Simulation summary

crystal  symmetry  case  method  remark  DOS near E_F (about ±0.4 eV) [states/eV per atom]
hexagonal PdTe  -  Ag_Pd defect, 1-in-16 replacement  DFT-PBEsol  -  0.495
AgLi5AlSn  R3m  -  DFT-PBEsol  -  0.326
Si4C3Ge  Cm  As substituting for C (site 2 of 3), 8.33% As  DFT-PBE  -  0.098
TaNb5As6  P-6m2  -  DFT-PBEsol  -  0.270
CdZn5  P-6m2  neutral Zn vacancy (site 3 of 3), 24-atom cell  DFT-PBE  -  0.290
TiVSi4  Amm2  -  DFT-PBEsol  -  0.502
HfPtSe3Te  Pm  -  DFT-PBEsol  -  0.203
Sr2CaReS6  I4/m  -  revPBE  doubtful: the average over energy may be far from the value at the Fermi level itself, and can even change the other way  0.525